First-principles data

At the r2SCAN+rVV10 level, the etch step (*Ge)(*Si)(*SiH)Ge(OH) + H2O(g) → (*Ge)(*SiH)Ge(OH)2 + *SiH (H2O breaking the Ge-Si back bond) on dimerized Si₀.₅Ge₀.₅(100)-(2×1) with all dimer atoms singly capped by hydrogen (at the Ge that starts bonded to O at 1.81, Si at 2.40, Si at 2.48 and Ge at 2.45 Å, whose 2.40 Å bond breaks, 1.22 nm² cell) (remark: this method missed its lab check on barriers; one random arrangement of the alloy) shows a ΔE‡ relative to the adsorbed reactants of 1.80 eV, a ΔE‡ measured from the separated reactants of 1.30 eV and an E_a (reverse) of 1.05 eV. At the r2SCAN+rVV10 level, S-covered 4H-SiC(112̄0) (bare starting surface, 3.7 S nm⁻²) (1.07 nm² cell) shows an avg. Bader charge, added S bonded to 1 C and 2 Si of -0.51 e, an avg. S–Si bond length, added S coordinated by 1 C and 2 Si atoms of 2.505 Å and a mean d(S–C) for added S coordinated to 1 C and 2 Si of 1.859 Å. At the r2SCAN+rVV10 on r2SCAN geometries level, the recoil ejection of TiCl from the surface of clean TiN(100) surface after addition of 1.4 Cl/nm² (kick along the outward normal to the group TiCl as a whole, which has 5 Ti-N bonds to the surface and whose Ti lies 2.35 Å below the highest atom, 0.71 nm² cell at 0 K) (remark: not checked against measurements) shows an energy cost of removing a neutral TiCl group with both fragment and surface held rigid of 8.66 eV. At the r2SCAN+rVV10 on rescaled rev-vdW-DF2 geometries level, Pd_Si in CoSi₂(111) (Si termination, depth 1.5 Å) (Pd relaxes off the site) (remark: the same calculation in rev-vdW-DF2 missed its lab check on pure metals; the thin clean slab is slightly more stable with its upper planes slid) shows an E_sub (Pd replacing Si, solid Pd and Si as references) of 0.67 eV and a solute segregation energy (zero at the corresponding site 6.1 Å deep, negative where this site is more stable) of -0.36 eV. According to B3LYP-D4/C-PCM, the third transition state for F⁻ attack on the Si-N bond of SiF₃-N(SiH₃)₂, a cluster model of Si3N4, in aqueous solution (6 further explicit waters, etchant at 1 mol/L, associative path; at this point: 2 H transfers) has a r(Si–N_leaving) of 1.946 Å and an unsigned wavenumber of the imaginary mode of 967 cm-1. According to ωB97M-V/SMD//B3LYP-D4, Si–N bond cleavage in Si(NHSiH₃)₂(NH₂)-NH₂ (a silicon nitride cluster model) by OH⁻ with N(CH₃)₄⁺ in aqueous solution (3 further explicit waters, etchant at 1 mol/L, its parts already together, associative path) (remark: this method missed its lab check) has an electronic energy ΔE of the prereaction complex referenced to the free reactants of -43.8 kJ/mol, a ΔE_elec of TS1 (Si-O formation) vs. separated reactants of -19.0 kJ/mol, an E_el(INT1, adduct) − E_el(separated reactants) of -54.0 kJ/mol, a relative electronic energy of TS2 (H transfer, separated reactants as zero) of -42.1 kJ/mol, an E_elec rel. to isolated reactants (2nd intermediate, adduct) of -75.0 kJ/mol and an electronic energy of the silicon–nitrogen bond cleavage transition state (TS3) referenced to the infinitely separated reactants of -61.6 kJ/mol. According to PBEsol on r2SCAN+rVV10 geometries, tetragonal (P4mm) PbTiO₃(001) sandwiched between short-circuited Fe(001) electrodes (17 cation planes thick, ending in PbO, bcc Fe strained to fit the film, abrupt single-domain model) (remark: not checked against measurements; carriers spilled into the film in r2SCAN+rVV10, so barriers and fields reflect a pinned band edge, not the interface) has an out-of-plane electric field E_z inside the film (negative if antiparallel to P) of -1.9 MV/cm. At the r2SCAN-D4/SMD//B3LYP-D4 level, the Ge-O bond-breaking reaction in wet etching of Ge silicate by aqueous HF (cluster model GeF₃-OSi(OH)₃) (3 further explicit waters, etchant at 1 mol/L, an alternative to the lowest path found, associative path) (remark: this method missed its lab check; rough, as a constrained structure stands in for a saddle) shows a Gibbs energy of activation at 25 °C taken as the largest increase from the reactants or any preceding minimum of 52.2 kJ/mol. According to HISS + one-dimensional multiphonon theory with HSE06 coupling, the hydrogen interstitial (Hᵢ) in theta-alumina (net spin 1 μB at charge 0 and 0 μB at charge -1) (remark: one charge is never the lowest (negative U); from an extrapolated curve; near or past the s-wave limit, so it only shows fast capture; such values missed their lab check badly, and real capture can be far faster) has a hole capture cross section by direct multiphonon emission at room temperature for the defect in charge state -1 of 2.5e-15 cm². At the r2SCAN on r2SCAN+rVV10 geometries level, a C atom (bonded to O and Co; one of 2 alike) of intact adsorbed CoCp(CO)2 on clean (100)-oriented MgO surface (coverage 0.71 per nm²) (remark: less sure, as electrons probably drifted into a level that the hole pulls down) shows a QTAIM charge of C in the presence of the core hole, including the hole's charge of 0.37 e and an adsorbate's uptake of Bader electrons in response to core ionisation (overstates the charge transfer) of 0.15. According to HSE06 on r2SCAN geometries, an O atom (bonded to 2 In and 2 Ga; 3.42 Å from the defect) at interstitial H (charge +1; as a hydroxyl; nearest metals In at 2.4 Å, Ga at 2.4 Å, Ga at 2.5 Å, In at 2.6 Å and In at 3.8 Å) in a-In-Ga-O (cation ratio In:Ga = 1:1) (remark: such values missed their lab check; a learned potential made the glass) has a ¹⁷O NMR quadrupolar coupling parameter C_Q of 3.66 MHz. At the rev-vdW-DF2 level, Ru(acac)2(CO)2 adsorbed on Al-terminated RuAl(100) (acac: acetylacetonate) (remark: this method missed its lab check) shows an adsorption energy E_ads (negative = bound) of -4.51 eV.